We ran GGA-PBEsol on potassium metaniobate [P2_1/c, No. 14] (remark: with most of the surface rearranged) and found that its mean surface energy of the equilibrium shape is 0.36 J/m², its share of the equilibrium shape on its main form of face is 43 %, its flatness of the equilibrium shape is 1.08, its elongation of the equilibrium shape is 1.85, its sphericity of the equilibrium shape is 0.85 and its formation energy of a 5 nm particle is -2.514 eV per atom. We ran r²SCAN on the (010) surface of NiMgGe2O6 [C2/c, No. 15] and found that its surface energy is 1.0 J/m2. We ran r²SCAN+rVV10 on the (001) surface of Zn3Cs2Se4 [Ibam, No. 72] (same facet, different termination) (remark: may be polar) and found that its surface energy is 1.0 J/m2. When the (10-3) surface of InSc2Au2AgO6 [C2/m, No. 12] is calculated with r²SCAN, the surface energy is 0.8 J/m2. We ran r²SCAN on dilute-limit O incorporation in Nb7C6 [R-3m, No. 166] and found that its heat of solution of O on C's site is -3.18 eV, its heat of solution of O on C's site at saturation is 0.37 eV and its change of volume by one atom of O on C's site is 1.4 Å³. We ran r²SCAN on AlIr2Sc [Fm-3m, No. 225] and found that its computed band gap is 0.0 eV. We ran r²SCAN+rVV10 on Ga2Cs3SiAsTe5 [P-1, No. 2] and found that its energy of formation is -0.8 eV/atom. We ran r²SCAN on TiTa6V12WS38 [P1] (remark: the magnetic order is undecided) and found that its net moment is 0.2 μB/atom. When MgZnSe2 [Pna21] is calculated with r²SCAN+rVV10, the bulk modulus is 58 GPa. We ran r²SCAN on Zn4P6ON12 [I-43m] and found that its density is 4.06 g/cm³, its energy above competing phases is -15 meV/atom and its cohesive energy is 4.45 eV/atom. We ran the study of adsorption in HSE06+D4 (starting from r²SCAN's structures) on the (11-1) surface of AuAgSe [C2/m, No. 12] and found that its adsorption energy of O by HSE06+D4 is 2.51 eV, its adsorption energy of S by HSE06+D4 is 0.51 eV and its adsorption energy of O less that of S by HSE06+D4 is 2.00 eV. We ran r²SCAN+rVV10 on Bi2Y2O [C2/m, No. 12] and found that its density is 7.97 g/cm³, its energy above competing phases is 94 meV/atom, its cohesive energy is 5.18 eV/atom and its states at Fermi level is 0.22 per eV per atom. We ran r²SCAN on MnAc3Si5 [Fdd2, No. 43] and found that its computed band gap is 0.0 eV. We ran r²SCAN on CdPa2O6 [P-31m] (no spin) and found that its energy of formation is -3.1 eV/atom. We ran r²SCAN+U+rVV10 on the (100) surface of Ti5Cu2O12 [P2/c, No. 13] and found that its ionization energy is 6.3 eV. We ran r²SCAN on MoB2O6 [P2/c, No. 13] and found that its density is 3.39 g/cm³, its energy above competing phases is 49 meV/atom and its cohesive energy is 6.18 eV/atom. When KBiO3 (phase not stated) is measured, the band gap is 2.04 eV. We ran HSE06 on potassium bismuthate [R-3, No. 148] and found that its computed band gap is 2.7 eV. We ran r²SCAN+rVV10 on Ga2RbGe [I4/mmm, No. 139] and found that its net moment is 0.0 μB/atom. We ran r²SCAN on the (111) surface of Ag3Pt [I4/mmm, No. 139] and found that its surface energy is 1.2 J/m2. When ordered Mg0.2Zn0.8O [Imm2, No. 44] is calculated with a learned potential, on a structure that the potential relaxed and DFT didn't, the volume by a learned potential, on a structure that it relaxed and DFT didn't is 11.41 Å³ per atom, the formation energy by a learned potential, on a structure that it relaxed and DFT didn't is -1.989 eV per atom and the energy above rivals by a learned potential, on a structure that it relaxed and DFT didn't is 77 meV per atom. We ran r²SCAN+rVV10 on Mo7MnCa2Sr5NaO32 [P2, No. 3] and found that its net moment is 0.0 μB/atom. When scheelite-type yttrium vanadate [I4_1/a, No. 88] is calculated with r²SCAN, the mean surface energy of the equilibrium shape is 1.02 J/m², the share of the equilibrium shape on its main form of face is 28 %, the flatness of the equilibrium shape is 1.27, the elongation of the equilibrium shape is 1, the sphericity of the equilibrium shape is 0.94 and the formation energy of a 5 nm particle is -3.175 eV per atom. We ran r²SCAN+rVV10 on Cs2TlBiSe3 [P213] and found that its volume is 38 Å³/atom. We ran r²SCAN+U on PtNi4O6 [Fddd, No. 70] and found that its computed band gap is 2.1 eV.